DFT results

Within rev-vdW-DF2, the reaction Al(CH3CH(CH2)CH3)3Cl* → Al(CH3CH(CH2)CH3)2Cl* + CH3CH(CH2)CH3* on Al-terminated Ni2Al3(10-11) (remark: an earlier saddle may be higher) is found to have an Al–C distance in the transition state, breaking bond of 3.16 angstrom, a ν_imag of the transition state (magnitude, slab frozen) of 46 cm-1, a net Bader charge of the adsorbate at the transition state of -1.03 e and a zero-point energy contribution to the forward activation barrier of 0.01 eV. the reaction Al(C2H5)Cl* → AlCl* + C2H5* on Al/Cu-terminated θ-CuAl2(101) was studied in rev-vdW-DF2, where its Al–C distance in the transition state, breaking bond equals 2.60 angstrom, its ν_imag of the transition state (magnitude, slab frozen) equals 103 cm-1, its net Bader charge of the adsorbate at the transition state equals -0.09 e and its zero-point energy contribution to the forward activation barrier equals -0.03 eV. the fragmentation of adsorbed Al(CH2CHCH2)Cl2 into AlCl2 and CH2CHCH2 adspecies on Al-terminated NiAl(100) was studied in rev-vdW-DF2, where its Al–C distance in the transition state, breaking bond equals 2.62 angstrom, its ν_imag of the transition state (magnitude, slab frozen) equals 92 cm-1, its net Bader charge of the adsorbate at the transition state equals -2.61 e and its zero-point energy contribution to the forward activation barrier equals -0.03 eV. Within rev-vdW-DF2, dissociation of adsorbed Al(CH3)F2 into adsorbed AlF2 and CH3 on the Al-terminated (110) surface of D0₂₃ ZrAl3 is found to have an Al–C distance in the transition state, breaking bond of 2.38 angstrom, a ν_imag of the transition state (magnitude, slab frozen) of 74 cm-1, a net Bader charge of the adsorbate at the transition state of -1.24 e and a zero-point energy contribution to the forward activation barrier of -0.02 eV.